DFT results

Cs4Rb6K4Si4Te3F24 [R-3m, no. 166] was studied in r2SCAN, where its density equals 3.35 g/cm³, its energy above competing phases equals 18 meV/atom and its cohesive energy equals 4.24 eV/atom.
Mo6Os [C2/m, no. 12] was studied in r2SCAN, where its volume equals 15.4 Å³/atom.
Within r2SCAN, a Na2MgSnSi4O12(11-1) slab [P2/c, no. 13] is found to have an ionization energy of 5.89 eV.
Within r²SCAN+rVV10, NaGaSnP2 [R3m, no. 160] is found to have a bulk modulus of 46 GPa.
Within the study of adsorption in HSE06+D4 (starting from r²SCAN's structures), a Ga4As2O9(010) slab [Pbam, no. 55] is found to have an adsorption energy of H by HSE06+D4 of 1.43 eV.
Within r²SCAN+rVV10, Gd4Si3 [I-43d] is found to have a volume of 24.6 Å³/atom.
Within r²SCAN+rVV10, Cd5(SH)S4Cl [Pmn21, no. 31] is found to have a net moment of 0.00 μB/atom.
Within HSE06, CsNd2CuSe4 [C2/m, no. 12] is found to have an energy of formation of -1.69 eV/atom.